Simulation summary

| Compound | Space group | System | Method | Lowest zone-centre optic mode frequency (negative when imaginary) [cm⁻¹] |
|---|---|---|---|---|
| quaternary Heusler MnCoNiSn | - | ε_biax = -1% in the (001) plane | hybrid DFT (HSE06) | 185.6 |
| CdZnOS | P4/nmm | - | DFT (r2SCAN) | -150.2 |
| In3Al2As5 | R3m | at 4 GPa | DFT (PBEsol) | 29.98 |
| AlB₄N₃P₂ | Imm2 | - | PET-MAD-S 1.6 (machine-learned potential) | 132.9 |
| GaSbAs2 | R-3m | - | SOGGA | 80.58 |
| Te4As3PI4 | P3m1 | +0.8% uniaxial strain along [1-100] | r2SCAN+D3(BJ) | 58.20 |
| MoBr6 | R-3 | - | DFT (LDA) | 53.16 |
| Zr3V2Zn | P4/mmm | on the lattice of Zr3Ti2Zn | BEEF-vdW | 45.97 |